Q: What does LDA give for the (010) CaPtGa surface (Pnma, no. 62) (slab thickness = 6.6 Å) (remark: doubtful: it includes the strain energy of another functional's geometry)?
A: The specific surface energy is 1.3 J/m2.

Task: estimate the PET-OMAD-S (machine-learned potential) result for the (001) MnP-type palladium monogermanide surface (slab thickness = 9.5 Å).
Answer: specific surface energy 1.3 J/m2

Q: What does MACE-MPA-0 (machine-learned potential) give for the (010) ordered Ta0.5Nb0.5P surface (Pmm2, no. 25) (slab thickness = 8.3 Å)?
A: The specific surface energy is 2.4 J/m2.

Task: estimate the PET-OMat-S (machine-learned potential) result for the (010) CoFe surface (P21/m, no. 11) (slab thickness = 10.0 Å).
Answer: specific surface energy 2.3 J/m2